Computed values

r2SCAN+rVV10 predicts that K3YPu2S6 in C2/m has an absolute local spin moment on Pu including SOC of 4.55 μ_B.
r2SCAN+U+rVV10 predicts that triclinic TiGaTl₂Cl₆ in P-1 has an absolute local spin moment on Ti including SOC of 0.83 μ_B and a total spin mag. moment incl. SO coupling of 1.00 μB per formula unit.
r2SCAN+rVV10 gives Cs2TcI4Br2 in C2/m an absolute local spin moment on Tc including SOC of 2.19 μ_B.
r²SCAN predicts that orthorhombic IrVSi in Pnma has an absolute local spin moment on V including SOC of 1.79 μ_B.
r2SCAN+rVV10 predicts that monoclinic PuMgI₄ in P2/m has an absolute local spin moment on Pu including SOC of 5.32 μ_B and a total spin mag. moment incl. SO coupling of 5.88 μB per formula unit.
r2SCAN+U gives Ra2MnNpO6 in Fm-3m an absolute local spin moment on Mn including SOC of 4.14 μ_B, an absolute local spin moment on Np including SOC of 1.26 μ_B and a total spin mag. moment incl. SO coupling of 5.93 μB per formula unit.
r²SCAN gives orthorhombic PuK₃O₄ in Cmmm an absolute local spin moment on Pu including SOC of 2.49 μ_B.
r²SCAN predicts that monoclinic Np₄Sc₄O₁₁ in Pm has an absolute local spin moment on Np including SOC of 3.19 μ_B.
r2SCAN+rVV10 predicts that Tl3InNp2S6 in C2/m has an absolute local spin moment on Np including SOC of 3.41 μ_B and a total spin mag. moment incl. SO coupling of 7.72 μB per formula unit.
r²SCAN predicts that orthorhombic Ru₅FeTa₆ in Immm has an absolute local spin moment on Fe including SOC of 2.13 μ_B.
r2SCAN+rVV10 gives K2US3 in C2/m an absolute local spin moment on U including SOC of 1.81 μ_B and a total spin mag. moment incl. SO coupling of 1.88 μB per formula unit.
r²SCAN gives orthorhombic FeTaSi in Pnma an absolute local spin moment on Fe including SOC of 2.18 μ_B.
r2SCAN+U gives orthorhombic TaZrMn₂O₈ in Cmmm an absolute local spin moment on Mn including SOC of 3.08 μ_B.
r²SCAN predicts that FeCuSn4 in I4/mcm has an absolute local spin moment on Fe including SOC of 2.37 μ_B.
r²SCAN predicts that orthorhombic PdRaF₄ in Cmc2₁ has an absolute local spin moment on Pd including SOC of 1.29 μ_B.
r2SCAN+U+rVV10 predicts that cubic MnLi₄I₆F in F-43m has an absolute local spin moment on Mn including SOC of 4.38 μ_B and a total spin mag. moment incl. SO coupling of 4.14 μB per formula unit.
r2SCAN+rVV10 gives monoclinic NpO₈I₂ in P2₁/c an absolute local spin moment on Np including SOC of 0.72 μ_B and a total spin mag. moment incl. SO coupling of 0.91 μB per formula unit.
r2SCAN+rVV10 gives monoclinic PaMn₂Na₂Se₆ in C2/m an absolute local spin moment on Mn including SOC of 4.15 μ_B, an absolute local spin moment on Pa including SOC of 0.21 μ_B and a total spin mag. moment incl. SO coupling of 8.99 μB per formula unit.
r²SCAN predicts that triclinic HgYNa₂F₈ in P-1 has an absolute local spin moment on Hg including SOC of 0.32 μ_B.
r2SCAN+U+rVV10 predicts that tetragonal MnTl₂Br₅ in P4/mmm has an absolute local spin moment on Mn including SOC of 4.09 μ_B and a total spin mag. moment incl. SO coupling of 4.01 μB per formula unit.
r²SCAN predicts that CoRh6Pt in P4/mmm has an absolute local spin moment on Co including SOC of 2.28 μ_B.
r²SCAN gives tetragonal Pt₉MnHf₂ in P4/mmm an absolute local spin moment on Mn including SOC of 4.20 μ_B.
r²SCAN gives tetragonal ReK₄O₅ in I4 an absolute local spin moment on Re including SOC of 0.33 μ_B and a total spin mag. moment incl. SO coupling of 0.96 μB per formula unit.
r²SCAN predicts that Pu2H5 in I41/amd has an absolute local spin moment on Pu including SOC of 4.24 μ_B.
r²SCAN gives trigonal PuPtZnO₆ in P-31c an absolute local spin moment on Pu including SOC of 1.97 μ_B.
r2SCAN+rVV10 predicts that monoclinic PuPaBr₆ in C2/m has an absolute local spin moment on Pa including SOC of 1.22 μ_B, an absolute local spin moment on Pu including SOC of 5.06 μ_B and a total spin mag. moment incl. SO coupling of 6.78 μB per formula unit.
r2SCAN+rVV10 predicts that CsCe2CuTe4 in Cmcm has an absolute local spin moment on Ce including SOC of 1.04 μ_B.
r²SCAN predicts that tetragonal CuTlCl₂F in I4/mcm has an absolute local spin moment on Cu including SOC of 0.61 μ_B.
r2SCAN+rVV10 predicts that monoclinic NpSc₂Rb₃Te₆ in C2/m has an absolute local spin moment on Np including SOC of 3.68 μ_B.
r2SCAN+rVV10 predicts that monoclinic Np₂Li₃RbS₆ in C2/m has an absolute local spin moment on Np including SOC of 2.67 μ_B.
r2SCAN+U+rVV10 gives Rb2CuI2Cl2 in Cmce an absolute local spin moment on Cu including SOC of 0.44 μ_B.
r²SCAN predicts that monoclinic ReRb₃Br₂F₆ in C2/m has an absolute local spin moment on Re including SOC of 0.88 μ_B and a total spin mag. moment incl. SO coupling of 1.94 μB per formula unit.